At the r²SCAN+rVV10 level, the 180° domain wall on (010) in polar orthorhombic (Pca21) Hf0.857La0.071Ta0.071O2 (with the tetragonal pattern reversed and the polar layers in register, which is locally Pbca, one random arrangement of 168 sites) (remark: not checked against measurements) shows a DW energy of -53 mJ/m² and a mean barrier for the wall to move one step, held flat (with oxygen crossing the cation plane) of 284 mJ/m². According to HSE06 on r²SCAN+rVV10 geometries, the 180° (010) wall between ferroelectric domains of Pca21 orthorhombic Hf0.5Zr0.5O2 (with the tetragonal pattern reversed and the polar layers in register, which is locally Pbca, cations ordered in planes that alternate along c, at -3% biaxial strain across the polar axis) (remark: not checked against measurements) has a DW energy of -71.3 mJ/m² and an areal energy barrier for the whole domain wall to move by one step, oxygen not leaving its cation tetrahedron of 376.5 mJ/m².